Calculated properties

Crystal, Space group, Functional, Spin polarisation of the current along its most favourable direction [%], max. AM spin splitting [eV], avg. altermagnetic splitting ΔE_avg [eV], E(lowest non-altermagnetic order) − E(lowest altermagnetic order) [meV per magnetic atom]
orthorhombic NiTeO4, #18, r²SCAN+U, 0.00, 0.00, 0.000, -3.8